Within DFT-PBEsol, a (1 0 0) slab of FePtNi2 in I4/mmm (slab thickness = 5.5 Å) is found to have a magnetic moment per atom of 1.2 μ_B/atom. Within DFT-PBEsol, the (10-10) surface of SrMgGa4 in P6/mmm (11.8 Å film) is found to have a calculated band gap of 0.0 eV.